Q: What does r²SCAN+rVV10 give for the neutral Te vacancy in AsBaInTe (No. 14) (under tellurium-rich conditions)?
A: The formation energy E<sub>f</sub> is 1.59 eV.

Q: What does r2SCAN give for the neutral Li vacancy in In<sub>5</sub>LiRh<sub>6</sub> (No. 12) (under lithium-rich conditions)?
A: The formation energy E<sub>f</sub> is 2.30 eV.

Q: What does r²SCAN+rVV10 give for the neutral Ag vacancy in AgAsBa<sub>4</sub>Se<sub>2</sub> (No. 123) (under silver-rich conditions)?
A: The formation energy E<sub>f</sub> is -0.33 eV.

Q: What does r2SCAN give for the neutral O vacancy in Ca<sub>3</sub>O<sub>16</sub>Sc<sub>8</sub>Y (No. 6) (under oxygen-rich conditions)?
A: The formation energy E<sub>f</sub> is 6.87 eV.

Q: What does r²SCAN+rVV10 give for the neutral Zr vacancy in Ag<sub>2</sub>Hg<sub>2</sub>SbZr<sub>15</sub> (No. 84) (under zirconium-rich conditions)?
A: The formation energy E<sub>f</sub> is 2.20 eV.

Q: What does r2SCAN give for the neutral In vacancy in In<sub>2</sub>NiPt<sub>2</sub>SbZr<sub>3</sub> (No. 44) (under indium-rich conditions)?
A: The formation energy E<sub>f</sub> is 3.01 eV.

Task: estimate the r2SCAN result for the neutral Cd vacancy in As<sub>4</sub>CdGe<sub>2</sub>Zn (No. 82) (under cadmium-rich conditions).
Answer: formation energy E<sub>f</sub> 2.03 eV

Q: What does r²SCAN+rVV10 give for the neutral S vacancy in Ba<sub>4</sub>PoS<sub>3</sub> (No. 12) (under sulfur-rich conditions)?
A: The formation energy E<sub>f</sub> is 4.83 eV.

Q: What does r2SCAN give for a neutral O vacancy in Cd2AlTaO6 (P21/c) (O-rich)?
A: The formation energy E<sub>f</sub> is 5.22 eV.

Task: estimate the r²SCAN+rVV10 result for the neutral Se vacancy in Se<sub>5</sub>Sn<sub>2</sub>Sr<sub>3</sub> (No. 1) (under selenium-rich conditions).
Answer: formation energy E<sub>f</sub> 2.84 eV

Task: estimate the r2SCAN result for a neutral N vacancy in FeHf29N40 (C2/m) (N-rich).
Answer: formation energy E<sub>f</sub> -0.29 eV

Q: What does r²SCAN+rVV10 give for a neutral Sb vacancy in SbAsS3 (P21/c) (Sb-rich)?
A: The formation energy E<sub>f</sub> is 2.00 eV.

Q: What does r2SCAN give for the neutral O vacancy in Bi<sub>4</sub>O<sub>18</sub>Ti<sub>9</sub> (No. 2) (under oxygen-rich conditions)?
A: The formation energy E<sub>f</sub> is 5.68 eV.

Q: What does r²SCAN+U give for the neutral O vacancy in HfMg<sub>2</sub>O<sub>6</sub>Ti (No. 148) (under oxygen-rich conditions)?
A: The formation energy E<sub>f</sub> is 6.48 eV.

Task: estimate the r²SCAN+U result for the neutral Ni vacancy in schafarzikite-type NiO<sub>4</sub>Sb<sub>2</sub> (under nickel-rich conditions).
Answer: formation energy E<sub>f</sub> 4.68 eV

Q: What does r²SCAN+U give for the neutral Mn vacancy in Ca<sub>2</sub>LiMn<sub>2</sub>NaO<sub>24</sub>P<sub>6</sub>V<sub>4</sub> (No. 1) (under manganese-rich conditions)?
A: The formation energy E<sub>f</sub> is 1.32 eV.